{"formula": "carbon dioxide phase III", "xc": "r2SCAN+D3(BJ)", "directionally averaged hole effective mass (harmonic mean) [m_0]": 2.820}
{"formula": "La2ScAlSe6", "sg": "Fm-3m, #225", "xc": "DFT-PBEsol", "directionally averaged hole effective mass (harmonic mean) [m_0]": 0.368}
{"formula": "KMnCl3 (potassium manganese chloride)", "sg": "Pm-3m, #221", "case": "-2% biaxial strain parallel to (111)", "xc": "r2SCAN+rVV10", "remark": "doubtful", "directionally averaged hole effective mass (harmonic mean) [m_0]": 1.137}
{"formula": "Y3Al3Ta2O14", "sg": "C2, #5", "xc": "DFT-PBEsol", "directionally averaged hole effective mass (harmonic mean) [m_0]": 2.295}
{"formula": "C6H4N2O4", "sg": "P2_1/c, #14", "case": "pressurized to 3 GPa", "xc": "HSE06+D3", "remark": "doubtful", "directionally averaged hole effective mass (harmonic mean) [m_0]": 2.417}
{"formula": "K4AuI2Cl", "sg": "Imma, #74", "xc": "BEEF-vdW", "remark": "doubtful", "directionally averaged hole effective mass (harmonic mean) [m_0]": 2.046}
{"formula": "LaH2Br", "sg": "R-3m, #166", "xc": "r2SCAN+D3(BJ)", "remark": "doubtful: two programs disagree under rev-vdW-DF2", "directionally averaged hole effective mass (harmonic mean) [m_0]": 0.565}
{"formula": "ordered Si1.5Ge0.5C", "sg": "Cmc2_1, #36", "case": "[100] axis strained uniaxially by +0.5%", "xc": "SCAN+rVV10", "directionally averaged hole effective mass (harmonic mean) [m_0]": 0.571}
{"formula": "C6H6S6", "sg": "P2_1/c, #14", "xc": "rVV10", "directionally averaged hole effective mass (harmonic mean) [m_0]": 3.493}
{"formula": "InTlF6", "sg": "R-3", "case": "on the lattice of InRhF6", "xc": "DFT-PBEsol", "remark": "doubtful", "directionally averaged hole effective mass (harmonic mean) [m_0]": 1.851}
{"formula": "ordered W0.75Mo0.25O3", "sg": "I4mm, #107", "xc": "DFT-r2SCAN", "remark": "doubtful", "directionally averaged hole effective mass (harmonic mean) [m_0]": 1.611}
{"formula": "As2S2Se", "sg": "R-3m, #166", "xc": "DFT (LDA)", "directionally averaged hole effective mass (harmonic mean) [m_0]": 0.545}
{"formula": "CdClI", "sg": "P2_1/m, #11", "case": "[001] axis strained uniaxially by +2.4%", "xc": "GLLB-SC", "remark": "doubtful", "directionally averaged hole effective mass (harmonic mean) [m_0]": 0.750}
{"formula": "CSe2 (carbon diselenide)", "sg": "P4_2/mnm, #136", "case": "pressurized to 2 GPa", "xc": "mTASK", "remark": "doubtful", "directionally averaged hole effective mass (harmonic mean) [m_0]": 0.719}
{"formula": "LiNbO3-type MgTiO3", "sg": "R3c", "case": "-2% biaxial strain in the (0001) plane", "xc": "r2SCAN+rVV10", "directionally averaged hole effective mass (harmonic mean) [m_0]": 1.800, "E_strained − E_unstrained [meV/atom]": 10.42, "mean in-plane stress (negative in compression) [GPa]": -8.427}
{"formula": "B2S2O9", "sg": "C2, #5", "xc": "PBEsol+D3(BJ)", "remark": "doubtful", "directionally averaged hole effective mass (harmonic mean) [m_0]": 3.240}
{"formula": "Cs2KHTe2O8", "sg": "C2/m, #12", "xc": "DFT-HSE06", "remark": "doubtful", "directionally averaged hole effective mass (harmonic mean) [m_0]": 5.961}
{"formula": "BaCa5O6", "sg": "C2/m, #12", "case": "-1.5% biaxial strain parallel to (001)", "xc": "DFT-r2SCAN", "remark": "doubtful", "directionally averaged hole effective mass (harmonic mean) [m_0]": 1.257}
{"formula": "K3TaSeTe3", "sg": "R3m, #160", "case": "[0001] axis strained uniaxially by -1%", "xc": "DFT-r2SCAN", "directionally averaged hole effective mass (harmonic mean) [m_0]": 0.711}
{"formula": "C22I14", "sg": "C2/m, #12", "xc": "r2SCAN+rVV10", "remark": "doubtful", "directionally averaged hole effective mass (harmonic mean) [m_0]": 1.297}
{"formula": "AgC4P3", "sg": "Ima2", "xc": "AK13", "remark": "doubtful: the gap is so narrow that the bands may be inverted", "directionally averaged hole effective mass (harmonic mean) [m_0]": 0.435}
{"formula": "ZrSn3S7Se", "sg": "R3m, #160", "xc": "DFT-PBEsol", "directionally averaged hole effective mass (harmonic mean) [m_0]": 0.912}
{"formula": "Cu2SiSe3", "sg": "P21/c", "case": "-1.5% biaxial strain in the (001) plane", "xc": "DFT-PBEsol", "remark": "doubtful", "directionally averaged hole effective mass (harmonic mean) [m_0]": 0.961}
{"formula": "MgLa2ZrO6", "sg": "R-3, #148", "case": "+0.5% biaxial strain parallel to (0001)", "xc": "DFT-PBEsol", "directionally averaged hole effective mass (harmonic mean) [m_0]": 1.105, "median optical transition energy [eV]": 8.034, "E_strained − E_unstrained [meV/atom]": 0.593, "mean in-plane stress (negative in compression) [GPa]": 1.723}